Simulation summary

## HfO₂:(Sc,F) in the polar Pca2₁ phase, 6.25% cation-site Sc and 3.12% anion-site F, cell and ions relaxed to zero stress, single Hf₃₀Sc₂O₆₂F₂ SQS cell, single-domain state, 1 along the long axis, 3 along P measured from the fluorite phase
GGA-PBEsol results
remark: not checked against measurements
elastic stiffness constant C44: 89 GPa
elastic stiffness constant C55: 90 GPa
elastic stiffness constant C66: 128 GPa

## hydroxylated monoclinic HfO2(-111), with 2.3 terminal OH and 2.3 bridging OH per nm², reaction O-Hf(NMe2)3* → O-HfH(NMe2)2* + MeN=CH2 (β-hydride elimination; following O-H* + Hf(NMe2)4 → O-Hf(NMe2)3* + HNMe2; the grafted Hf is bonded to two O of the surface), 1.31 nm² cell
HSE06-D3(BJ)//r2SCAN+rVV10 results
remark: not checked against measurements; the saddle may be that of another motion
reaction barrier: 2.03 eV
reverse barrier from the adsorbed products: 0.27 eV
effective energy barrier including the desorption step (largest climb from any state to any later state): 2.53 eV

## O2 on S's site in free-standing monolayer 1T-SnS2
rev-vdW-DF2 results
remark: such values missed their lab check
(2+/0) thermodynamic transition level above the valence band edge: 0.00 eV
(2+/0) thermodynamic transition level below the conduction band edge: 1.49 eV
vacuum-aligned ε(+2/0): -6.95 eV

## gas-phase dissociative electron attachment e⁻ + RuCp(allyl)(CO) → RuCp(CO) + allyl⁻
r2SCAN-D4//ωB97X-D3(BJ) results
remark: not checked against measurements
thermodynamic threshold (T = 0 K): 3.11 eV

## gaseous Co(C2H4), name: (ethylene)cobalt
B2GP-PLYP-D3(BJ)//ωB97X-D3(BJ) results
remark: not checked against measurements; a ground state's spin is unsure
adiabatic ionisation energy: 5.40 eV
vertical electron affinity: 0.35 eV
EA_ad: 0.43 eV
vertical detachment energy of the anion: 0.43 eV

## gas-phase abstraction pathway from Si(OCH₃)₄ + H to Si(OCH₂)(OCH₃)₃ + H₂
ωB97X-D3(BJ) results
reacting C-H bond length in reactant 1: 1.10 Å
Mayer bond order of the first reactant's reacting carbon–hydrogen bond: 0.97
Hirshfeld charge of the reaction-site C atom in the first reactant: -0.02 e

## H2O adsorbed on bare β-Si3N4(10-10), coverage 0.76 per nm², intact
r2SCAN+rVV10 results
Q_Bader(adsorbate), net: 0.03 e
adsorbate-induced shift of the vacuum level: -1.13 eV

## the gas-phase dissociative ionization e⁻ + GeI2 → GeI⁺ + I + 2 e⁻
B2GP-PLYP-D3(BJ)//ωB97X-D3(BJ) results
remark: not checked against measurements
thermodynamic threshold (T = 0 K): 9.86 eV

## anion dissociation (MoO₂FCl⁻ → MoOFCl + O⁻, gas phase)
ωB97M-V//ωB97X-D3(BJ) results
remark: not checked against measurements; unsure, as CCSD(T) disagrees
0 K dissociation energy: 6.91 eV

## aqueous cleavage of the Si-O bond of C6H18O3Si3 (SMILES C[Si]1(C)O[Si](C)(C)[O:2][Si:1](C)(C)O1, between its mapped atoms) by OH⁻, microsolvated by 3 extra waters, 1 mol/L etchant, associative route
ωB97M-V/SMD//B3LYP-D4 results
remark: this method missed its lab check; the change with temperature is unreliable
Gibbs free energy barrier at 80 °C (largest rise from the reactants or any preceding minimum): 76.1 kJ/mol
log10 of the reaction rate per bond in 1/s from the Eyring equation at 80 °C with 1 M etchant: 1.6

## zinc-blende InP (F-43m), Sb on In's site, charge +2, no free-carrier scattering, 1e20 defects/cm³
HSE06 (partly with r2SCAN force constants) + T-matrix and Boltzmann transport results
remark: the same calculation in r2SCAN missed its lab check on dopants that give free carriers; the defect's scattering is probably a little low
mean phonon-defect scattering rate at 0.5 THz (force-constant perturbation only): 0.0060 ns⁻¹
mean phonon-defect scattering rate at 1 THz (force-constant perturbation only): 0.12 ns⁻¹
mean phonon-defect scattering rate at 1.5 THz (force-constant perturbation only): 2.5 ns⁻¹
mean phonon-defect scattering rate at 2 THz (force-constant perturbation only): 38 ns⁻¹
mean phonon-defect scattering rate at 3 THz (force-constant perturbation only): 44 ns⁻¹

## ZnTe (F-43m), C on Zn's site
r2SCAN+rVV10 with HSE06 band edges results
remark: spin-orbit coupling matters here, and is left out; an unsure finite-size correction
(2-/3-) thermodynamic transition level above the valence band edge: 1.70 eV
(2-/3-) thermodynamic transition level below the conduction band edge: 0.63 eV

## F⁻ formation from gaseous SeOF₄ by electron-induced ion-pair dissociation, leaving SeOF₃⁺
B2GP-PLYP-D3(BJ)//ωB97X-D3(BJ) results
remark: not checked against measurements
thermodynamic threshold (T = 0 K): 9.87 eV

## CH₂C on a ScSi(010) surface terminated by both Sc and Si atoms (indexed with c < a < b)
RPBE//rev-vdW-DF2 results
remark: the same calculation in rev-vdW-DF2 missed its lab check
formation energy relative to CH₄(g) and H₂(g): 3.09 eV

## V_O defect in amorphous InGaZnO₄ generated with a cooling rate of 3 K/ps, averaged across samples
r2SCAN + transition-state theory results
remark: a learned potential made the glass; not checked against measurements
log₁₀ D_eff (cm² s⁻¹) at 100 °C, accounting for trapping in charge state 0, with the Fermi level at the conduction-band minimum: -21.5
log₁₀ D_eff (cm² s⁻¹) at 200 °C, accounting for trapping in charge state 0, with the Fermi level at the conduction-band minimum: -17.1
log₁₀ D_eff (cm² s⁻¹) at 300 °C, accounting for trapping in charge state 0, with the Fermi level at the conduction-band minimum: -14.4
log₁₀ D_eff (cm² s⁻¹) at 400 °C, accounting for trapping in charge state 0, with the Fermi level at the conduction-band minimum: -12.4

## gas-phase dissociative ionization e⁻ + MoOCl(OEt) → MoCl(OEt)⁺ + O + 2 e⁻
B2GP-PLYP-D3(BJ)//ωB97X-D3(BJ) results
remark: not checked against measurements
thermodynamic threshold (T = 0 K): 14.12 eV

## Si, Ge-vacancy complex (VSi–GeSi), total magnetic moment 0 μB for q = 0 and 1 μB for q = -1, metastable configuration at q = -1
HSE results
remark: the spin is unsure; such values missed their lab check
energy released on relaxing charge state 0 from the equilibrium geometry of charge state -1 to its own: 0.19 eV
Huang–Rhys factor S for relaxation in charge state 0 from the geometry of charge state -1: 14
effective phonon frequency ħΩ for charge state 0 in the 0/-1 configuration coordinate diagram: 14 meV
energy released on relaxing charge state -1 from the equilibrium geometry of charge state 0 to its own: 0.20 eV
Huang–Rhys factor S for relaxation in charge state -1 from the geometry of charge state 0: 16
effective phonon frequency ħΩ for charge state -1 in the 0/-1 configuration coordinate diagram: 13 meV

## quartz (SiO₂) (P3₂21, no. 154), complex of an O monovacancy and Sn substituting for Si (VO–SnSi), charge -1, spin 1/2, about C1 symmetry, nucleus: O with 2 Si at 1.60 to 1.64 Å, 3.5 Å from the atom with the most spin
PBEsol on HSE06 geometries results
¹⁷O isotropic hyperfine coupling constant: -35.9 MHz
axial component of the ¹⁷O hyperfine tensor, (A∥ − A_iso)/2: -2.21 MHz
oxygen-17 quadrupole coupling constant (QCC): -5.13 MHz
local spin population from Voronoi analysis: 0.016 electrons

## Sn_n (n = 6) on O-precovered Ru(0001) (¼ ML O in hcp hollows, 2×2 periodicity), lowest-energy structure found, unreacted with the surface
r2SCAN+rVV10 results
remark: this method missed its lab check; a larger cell may hold a lower, longer shape; the slab's magnetism may be an artefact
energy gain per atom on clustering of isolated adatoms (positive if clustering is favorable): 0.00 eV
energy to remove one atom from the cluster as an isolated adatom: -0.20 eV
average energy per atom needed to remove all atoms of the cluster from the surface to vacuum as free atoms: 4.26 eV
energy to split into supported clusters of 4 and 2 atoms: 0.14 eV
energy to split into supported clusters of 3 and 3 atoms: -0.63 eV

## electron ionization of gaseous WCl₅(NH₂) with neutral loss of WCl₅ to leave NH₂⁺ and 2 free electrons
ωB97M-V//ωB97X-D3(BJ) results
remark: not checked against measurements
thermodynamic threshold (T = 0 K): 13.20 eV

## the gas-phase ligand exchange SiH3N(CH3)2 + AlI3 → SiH3I + Al(N(CH3)2)I2
ωB97X-D3(BJ) results
r(Si–I) for the bond formed in the first product: 2.42 Å
Mayer bond order of the new Si-I bond in the first product: 1.14
q_Hirshfeld(Si) in product 1: 0.28 e
d(Al–N) of the new bond in the second product: 1.76 Å
Mayer bond order (MBO) of the newly formed Al–N bond in the second product: 1.26
Hirshfeld charge of the aluminum atom in the second product: 0.43 e

## rutile TiO₂ with 3 Sc substituting for Ti and 1 Sc interstitial per 12 formula units, relaxed to zero stress, lowest-energy configuration sampled, SG P1
r2SCAN+rVV10 results
remark: not checked against measurements; the rutile cell can't hold a distortion that may lower it
ECN of Sc: 5.9
maximum oxygen offset with respect to its site in the ideal structure: 0.29 Å

## Ni/Si-terminated NiSi(111) with one Ni atom 0.5 Å below the surface replaced by Mo, c > a > b cell setting
r2SCAN+rVV10 on rescaled rev-vdW-DF2 geometries results
remark: the same calculation in rev-vdW-DF2 missed its lab check on pure metals
substitution energy of Mo for Ni relative to solid Mo and ferromagnetic bulk Ni: 1.65 eV
E_seg (vs. equivalent site 4.0 Å deep, negative when this site is preferred): 0.12 eV

## Al₂Y (Fd-3m, no. 227), Al_Y-V_Y pair
RPBE results
remark: the same calculation in r2SCAN missed its lab check on diffusion in compounds
migration barrier Em: 1.35 eV
activation energy for diffusion (formation + migration), stoichiometric crystal at 300 °C: 4.63 eV

## amorphous MoO₃ surface bearing 4.1 OH groups per square nanometer, a model of the native oxide on Mo metal, tetrakis(dimethylamido)hafnium adsorbed on a full inhibitor layer of acetic acid (bound by AcOH + OH* → C2H3O2* + H2O; 4.1 per nm²), 10 Pa gas pressure, 1.46 nm² cell
transition-state theory on rev-vdW-DF2//r2SCAN+rVV10 results
remark: not checked against measurements; a structure isn't fully relaxed; includes a rearrangement of the surface; one patch of a glass that a learned potential made; the reference layer relaxed to a lower form; with estimated vibrations
log10 θ_mol,eq (fractional, non-reactive) at 250 °C: -6.7

## aqueous cleavage of the Si-O bond of Si(CH2Cl)(OH)2-OSiH3 (a cluster model of a low-k film or a silane's monolayer) by HF with H3O⁺, associative mechanism, 3 additional explicit waters, preformed etchant complex at 1 mol/L
LC-ωPBE-D3(BJ)/SMD//B3LYP-D4 results
remark: this method missed its lab check
relative Gibbs energy of the pre-reactive complex (25 °C, separated reactants as zero): 21.7 kJ/mol
G(TS1) − ΣG(isolated reactants) at 25 °C (Si–F bond formation and 3 H transfers): 73.7 kJ/mol
Gibbs free energy of the first intermediate (adduct) relative to the separated reactants at 25 °C: 30.3 kJ/mol
ΔG(separated reactants → adduct Int2) at 25 °C: 45.5 kJ/mol
free energy of the H-transfer transition state TS3 relative to the isolated reactants at 25 °C: 46.4 kJ/mol
Gibbs energy ΔG at 25 °C of the third intermediate (an adduct) referenced to infinitely separated reactants: 45.0 kJ/mol

## Al₀.₂₅Ga₀.₇₅N grown pseudomorphically on GaN(0001), Ga atom (bonded to 4 N at 1.95 to 1.96 Å; 6.2 Å into the GaN from the interface at the Ga face (0001) of GaN) in a stack
HSE results
remark: one small model of the interface; the alloy is an ordered stand-in
q_IAO(Ga) in the ground state: 0.85 e

## amorphous In-Ga-Zn oxide (In:Ga:Zn = 1:1:2), In atom (bonded to 6 O; 3.91 Å from the defect) at interstitial H (charge -1; as H on metal; nearest metals Zn at 1.6 Å, Zn at 1.9 Å, Zn at 2.6 Å, Ga at 2.8 Å and Zn at 3.2 Å)
r²SCAN results
remark: not checked against measurements; a learned potential made the glass; usually not the lowest form at this charge; without the cell's charged background, about 0.2 eV higher per unit of positive charge; with the core hole its sign may differ
initial-state In 1s core-level binding energy shift relative to the In average in the defect-free film: 0.11 eV
initial-state ΔBE(In 1s) vs. the same atom without the defect: -0.18 eV

## GaN, Ge substituting for N (GeN), charge +2, spin 3/2, about C3v symmetry, nucleus: Ga with 4 N at 1.95 to 1.96 Å, 3.31 Å from the atom with the most spin
r2SCAN on HSE06 geometries results
remark: the isotropic part lacks core polarization; in a test radical the isotropic part was over 25% off the all-electron value
⁶⁹Ga isotropic hyperfine coupling: -6.45 MHz
b(⁶⁹Ga) (axial hf term, A∥ = a + 2b): -0.01 MHz

## hydroxylated anatase TiO2(001), with 4.7 terminal OH per nm², surface O atom (bonded to H and Ti, and to Ti of the adsorbate; 0.3 Å above the adsorbate-free surface's top heavy atom) beside the adsorbed product of the step O-H* + O-Ti(NMe2)3* → (O)2Ti(NMe2)2* + HNMe2 (earlier: Ti(NMe2)4 binds at O-H and loses NMe2 as HNMe2), coverage 0.78 per nm²
HSE06 ΔSCF on r2SCAN+rVV10 geometries results
remark: its lab check passed, but had no case like this; the real surface's full reconstruction is left out; the product may have lower forms
O 1s BE (vs. E_vac of the adsorbate-free surface, one-point calibration to experiment): 537.46 eV
O 1s core-level shift with respect to the substrate line: 1.71 eV

## CH₃C(CH)CH₂_ads → CH₃C(C)CH₂_ads + H_ads on aluminum-terminated RuAl(100)
RPBE//rev-vdW-DF2 results
remark: not checked against measurements
reaction energy with each species adsorbed separately: 0.56 eV

## TiN (Fm-3m, no. 225)
r²SCAN results
Bader charge of Ti (on the site beside 6 N): 1.83 e
Bader charge of N (on the site beside 6 Ti): -1.83 e